Simulation summary

VHf3Te8 in R-3m
functional: rev-vdW-DF2
volume per atom: 29 A^3/atom

FeBaTeO6 in P312
functional: PBEsol
isotropic shear modulus μ (Hill approximation): 42.51 GPa
polycrystalline Young's modulus (Hill): 112.0 GPa
c11: 210.5 GPa
c12: 100.3 GPa
c13: 56.96 GPa
c33: 121.2 GPa

CuGa4MnSe8 in R3m, +1.5% biaxial strain in the (0001) plane
functional: r2SCAN
volume per atom: 22 A^3/atom

cubic lead titanate in Pm-3m
functional: sX-LDA
calculated minimum vertical band gap: 2.691 eV
median energy of optical excitations: 6.893 eV